{"formula": "C15 NbCo2", "sg": "Fd-3m, #227", "case": "Co_Nb^0 defect, simulation box of 24 atoms", "xc": "DFT (PBE)", "average outward displacement of the defect's nearest neighbors [Å]": -0.048, "maximum host-atom displacement [Å]": 0.198}
{"formula": "MgO", "sg": "Fm-3m, #225", "case": "(001)-oriented surface, 4.2 Å thin film", "xc": "r2SCAN meta-GGA", "surface energy γ [J/m²]": 1.10, "expt.": "surface energy 1.2 J/m² ((001) face, extrapolated to 0 K)"}
{"formula": "Mg4ZnCdO6", "sg": "Pm, #6", "xc": "vdW-DF", "average volume per atom [Å3/atom]": 10.8}
{"formula": "HfZrC2", "sg": "Pmmn", "case": "neutral Zr vacancy, 32-atom cell, from the pure elements", "xc": "PET-OMAD-S (machine-learned potential)", "formation energy E_f [eV]": 9.21}